First-principles data

## BaSe6 in #15
PBEsol results
D_calc: 5.349 g/cm3
mean nearest-neighbour (NN) spacing: 2.555 Å
a-axis lattice constant: 9.911 Å
b: 7.284 Å
unit-cell edge length c: 10.88 Å
conventional unit cell angle β: 105.1 degrees

## Ni2PSb2Cl in #4
r²SCAN results
D_calc: 6.532 g/cm3
mean nearest-neighbour (NN) spacing: 2.372 Å
a-axis lattice constant: 6.074 Å
b: 5.899 Å
unit-cell edge length c: 6.119 Å
conventional unit cell angle β: 97.66 degrees